Pca2₁ Hf0.5Zr0.5O2 with 3.12% Ba on cation sites, compensated by vacancies on 1.56% of O sites, (001) layer under equibiaxial strain of -3%, one Zr16Hf15BaO63 special quasi-random cell, domain-wall-free switching with interchange of spacer and polar sublayers / DFT (PBEsol) (remark: not checked against measurements) / polarization switching barrier 77.4 meV per formula unit / energy of the switched state referenced to the as-built state, dopants staying on the same sites 39.4 meV per formula unit / half of the polarisation reversal 2P_s along the c-axis 58.7 μC/cm²
Nb in place of one Si atom 1.9 Å below the Si-terminated PtSi(011) surface, axes b < a < c / r2SCAN+rVV10 on rescaled rev-vdW-DF2 geometries (remark: the same calculation in rev-vdW-DF2 missed its lab check on pure metals) / reaction energy ΔE for host + Nb(s) → Nb-substituted host + Si(s) 1.81 eV / E_segr from a like site at 5.1 Å depth to this site (negative if exothermic) -0.12 eV
Mo(CO)6(ads) on Si-terminated t-MoSi2(112) (I precoverage = 4.8 nm⁻²), 1.65 nm² of surface per periodic cell / RPBE//rev-vdW-DF2 (remark: the same calculation in rev-vdW-DF2 missed its lab check on clean surfaces; an adsorbed state may be short-lived; it binds differently on the clean surface) / change in adsorption energy relative to the clean surface (positive = weaker binding) -0.33 eV
α-AlF3(01-12) with an added AlF3 monomer, ligand transfer F* + BCl3 → Cl* + BFCl2, which hands Cl to the added Al atom (originally bonded to 5 F; already with 1 Cl in place of as many F), simulation cell with a 1.92 nm² cross-section parallel to the surface / ωB97M-V//r2SCAN+rVV10 (remark: r2SCAN+rVV10 missed its lab check on barriers; a higher saddle may lie on the way; the barrier may be largely the molecule's release from another site; the saddle may be that of another motion) / intrinsic barrier from the adsorbed state 1.33 eV / TS energy relative to separated reactants 0.22 eV / reverse barrier from the adsorbed products 0.97 eV / overall barrier including desorption (largest rise from any state to a later one) 1.33 eV